Calculated properties

Calculations on Cu9Mg2La (space group P6_3/mmc) (r2SCAN-optimized geometry) with r2SCAN + SOC + Boltzmann transport with a constant relaxation time (remark: the same calculation in r2SCAN missed its lab check on Hall coefficients for a constant mean free path) yield a low-field Hall coefficient R0 for H ∥ a at T = 295 K of 3.69 ×10⁻¹⁰ m³/C, a low-field ordinary Hall coefficient RH at 295 K for B ∥ c of -4.27 ×10⁻¹⁰ m³/C and an orientation-averaged normal Hall coefficient at 295 K (low field, negative for n-type conduction) of 1.04 ×10⁻¹⁰ m³/C.

With hybrid DFT (HSE06), we obtain for a-InGaZnO (In:Ga:Zn = 2:3:1) with one O atom replaced by N (on a fourfold-coordinated O site with Ga (1.94, 2.06 Å) and In (2.23, 2.37 Å) neighbors in the defect-free host) (remark: a learned potential made the glass; not checked against measurements, and a related check on crystals missed; a single hole may be bound too weakly; one site in one model) a donor level (+1/0) below Ec of 0.23 eV, an acceptor level (0/-1) below Ec of 1.32 eV, a donor level (+1/0) above Ev of 2.27 eV and an acceptor level (0/-1) above Ev of 1.19 eV.

Calculations on K4Au7Ge2 (space group R-3m) (r2SCAN structure) with r2SCAN + SOC + Boltzmann transport with a constant mean free path (remark: the same calculation in r2SCAN missed its lab check) yield a Hall carrier density at 295 K from the absolute value of the average Hall coefficient of 0.587 ×10²² cm⁻³ and a μ_Hall/ℓ (T = 295 K, MFP ℓ in nm) of 2.37 cm²/Vs.

Calculations on the gas-phase ligand exchange IrCp(CO)2 + AlH3 → IrH(CO)2 + AlH2Cp with PW6B95-D3(BJ)//ωB97X-D3(BJ) (remark: not checked against measurements) yield a H(products) − H(reactants) at 298 K of 104.5 kJ mol⁻¹.